DFT results

cubic magnesium ferrite(1 1 0) surface (space group No. 227), half a plane of O termination above half a plane of Fe, half a plane of O and MgFeO2
functional: r2SCAN+U
local magnetic moment of the topmost Fe atoms: 3.57 Bohr magnetons

C15 GdRh2(1 0 0) surface, half a plane of Rh termination above Gd
functional: r²SCAN
local magnetic moment of the topmost Gd atoms: 7.09 Bohr magnetons